4H-silicon carbide (P6_3mc, no. 186), nickel substitutional on silicon, 2b site, CN = 4 (C), d_avg = 1.89 Å; r²SCAN with HSE06 band edges (remark: this method missed its lab check on levels); ZPL energy for electron capture by the 0 charge state: 1.87 eV; relaxation energy for electron capture in charge state 0: 0.27 eV; average phonon energy for electron capture in charge state 0: 85 meV; Huang–Rhys factor S (lower bound, electron capture, q = 0): 3.1; classical electron capture barrier ΔEb (initial charge 0): 2.42 eV; spectral width of the emission at room temperature (e⁻ capture, initial q = 0): 0.37 eV